DFT results

Crystal; Space group; Case; Functional; Remark; Result; observed
HfTi2TaO8; No. 47; fixed HfTi2VO8 cell; GGA-PBE; -; "⟨dNN⟩ 1.983 Å; mean distance d_avg of the 6 nearest atoms from the Ta site 1.996 Å"; -
PtSi; P4/nmm; -; WC; -; density of states within about 0.2 eV of the Fermi energy 0.128 states/eV per atom; -
zinc-blende gallium(III) antimonide; -; -; r2SCAN meta-GGA; -; formation enthalpy -0.23 eV atom⁻¹; formation enthalpy = -41.8 kJ/mol, or -0.217 eV/atom (298 K)
indium monochloride (InCl); -; 2D form; GGA-PBE; -; VBM depth below vacuum 5.24 eV; -
hexagonal mercury monoxide; -; biaxial ε∥ = -0.75%, (0001) plane; MACE-MPA-0+D3(BJ) (machine-learned potential); -; lowest zone-centre optic mode frequency (negative when imaginary) 43.06 cm-1; -
zinc silicon nitride (ZnSiN2); No. 160; -2.4% biaxial strain parallel to (0001), zero out-of-plane strain; PET-MAD-S 1.6 (machine-learned potential); -; lowest zone-centre optic mode frequency (negative when imaginary) 176.8 cm-1; -
YGe2SbTe5; No. 156; uniaxial strain ∥ [0001]: +2.4%, transverse dimensions constant; rev-vdW-DF2; -; "⟨dNN⟩ 2.992 Å; shortest Te–neighbor distance in the first coordination shell 2.945 Å; distance from tellurium to the furthest atom in its first coordination sphere 3.284 Å"; -
cubic double perovskite ScPb2TaO6; -; -; GGA-PBE; -; formation enthalpy -2.33 eV atom⁻¹; -
TiSe2; -; sheet, +1% biaxial strain in its plane; r2SCAN meta-GGA; -; "density of states within about 0.2 eV of the Fermi energy 0.145 states/eV per atom; total energy per atom referenced to zero strain 0.934 meV per atom; avg. in-plane σ2D (tension > 0) 0.831 N/m"; -
GeBi2Se2Te2; -; sheet, -2% uniaxial strain in its plane, at right angles to a shortest lattice vector; GGA-PBE; doubtful; electron work function 4.40 eV; -
Fe2Co2Pd; No. 160; -; MACE-MPA-0 (machine-learned potential); -; "Hill shear modulus 56.91 GPa; Young's modulus (Voigt–Reuss–Hill average) 153.6 GPa; C11 299.8 GPa; C12 133.9 GPa; C13 94.05 GPa; C33 292.6 GPa"; -
Ga4PAs2Sb; No. 156; -; GGA-PBEsol; without LO-TO splitting; maximum zone-center phonon frequency (no LO-TO splitting) 346 cm-1; -
Ta2W2Mo; No. 107; biaxial ε∥ = +3%, (001) plane; EAM (force field); -; "total energy per atom referenced to zero strain 33.39 meV per atom; half-trace of the in-plane stress tensor (compression negative) 10.42 GPa"; -
Pb2InSbO6; P4/mmm; -; GGA-PBEsol; -; "density 9.003 g/cm^3; ⟨dNN⟩ 2.155 Å; cell parameter a 4.089 Å; c-axis lattice parameter 8.241 Å; mean distance d_avg of the 6 nearest atoms from the In site 2.093 Å"; -
rock-salt yttrium monoarsenide; -; -2.25% strain applied along the [001] axis; CHGNet 0.3.0 (machine-learned potential); without LO-TO splitting; maximum zone-center phonon frequency (no LO-TO splitting) 138 cm-1; -
In2GaSb3; No. 119; -; r2SCAN meta-GGA; doubtful: so small a gap may close between the k-points; computed energy band gap 0.08 eV; -